DFT results

Crystal, Case, Theory, Remark, Result
cleavage of the Si–O bond by aqueous OH⁻ in the SiF3-OSiH3 cluster model of SiO2, "6 further explicit waters, etchant at 1 mol/L, an alternative to the lowest path found, associative path", PBE0-D3(BJ)/SMD//B3LYP-D4, "this method missed its lab check; rough, as a constrained structure stands in for a saddle", Gibbs free energy barrier at 25 °C (largest rise from the reactants or any preceding minimum) 52.0 kJ mol⁻¹
Si–N bond cleavage in the silicon nitride cluster model Si(NH2)(OH)2-NH2 by HF with HCl in aqueous solution, "3 further explicit waters, etchant at 1 mol/L, its parts already together, associative path", PBE0-D3(BJ)/SMD//B3LYP-D4, this method missed its lab check; ωB97M-V's Si-N barriers are far below those from measured etch rates, Gibbs free energy barrier at 25 °C (largest rise from the reactants or any preceding minimum) 41.0 kJ mol⁻¹; log10 of the per-bond transition state theory rate in s⁻¹ at 25 °C with 1 M preformed etchant complex 5.6
the aqueous cleavage of the Si-N bond of Si(NHSiH3)2(NH2)-NH2 (a cluster model of silicon nitride) by HF with HCl, "3 further explicit waters, etchant at 1 mol/L, its parts already together, an alternative to the lowest path found, associative path", ωB97M-V/SMD//B3LYP-D4, this method missed its lab check; ωB97M-V's Si-N barriers are far below those from measured etch rates, Gibbs free energy barrier at 25 °C (largest rise from the reactants or any preceding minimum) 43.4 kJ mol⁻¹
F⁻-induced Si–O bond scission in the SiO2 model cluster SiF3-OSiH3 in water, "4 further explicit waters, etchant at 1 mol/L, an alternative to the lowest path found, associative path", PBE0-D3(BJ)/SMD//B3LYP-D4, "this method missed its lab check; rough, as a constrained structure stands in for a saddle", Gibbs free energy barrier at 25 °C (largest rise from the reactants or any preceding minimum) 38.0 kJ mol⁻¹
"aqueous cleavage of the Si-H bond of Si-H at a corner of a ten-atom cage cut from silicon and capped with H, as on a (111) face (a cluster model of silicon) by water (helped by H3PO4)", "3 further explicit waters, etchant at 1 mol/L, an alternative to the lowest path found, direct path with no adduct", PBE0-D3(BJ)/SMD//B3LYP-D4, this method missed its lab check, Gibbs free energy barrier at 25 °C (largest rise from the reactants or any preceding minimum) 149.2 kJ mol⁻¹
Al–As bond oxidation in Al(OH)2(H2O)-AsH2 (AlAs cluster model) by aqueous Br2, "3 further explicit waters, etchant at 1 mol/L, multistep oxidation", r²SCAN-D4/SMD//B3LYP-D4, "this method missed its lab check; rough, as its top isn't a saddle; the metal has fewer neighbors than in many solids, so may react far more easily than its film; the metal may hold too few waters; ωB97M-V's barriers on metals are below measured ones", Gibbs free energy barrier at 25 °C (largest rise from the reactants or any preceding minimum) 3.4 kJ mol⁻¹; log10 of the Eyring rate constant per bond (s⁻¹) at 25 °C and 1 M etchant 12.2
"aqueous cleavage of the Si-Si bond of Si(OH)F-Si on an edge of a ten-atom cage cut from silicon and capped with H, as on a (100) face (a cluster model of silicon) by acid hydrolysis with H3O⁺", "3 further explicit waters, etchant at 1 mol/L, a second alternative to the lowest path found, direct path with no adduct", ωB97M-V/SMD//B3LYP-D4, "this method missed its lab check; probably too high, as the hydronium must stay beside the bond", Gibbs free energy barrier at 25 °C (largest rise from the reactants or any preceding minimum) 125.8 kJ mol⁻¹
the aqueous cleavage of the Zr-N bond of ZrF3-NH2 (a cluster model of the oxidised surface of a nitride of Zr) by HF, "3 further explicit waters, etchant at 1 mol/L, a path on which the metal first binds the new group", r²SCAN-D4/SMD//B3LYP-D4, "this method missed its lab check; the metal has fewer neighbors than in many solids, so may react far more easily than its film; the metal may hold too few waters; ωB97M-V's barriers on metals are below measured ones", Gibbs free energy barrier at 25 °C (largest rise from the reactants or any preceding minimum) 39.9 kJ mol⁻¹; log10 of the Eyring rate constant per bond (s⁻¹) at 25 °C and 1 M etchant 5.8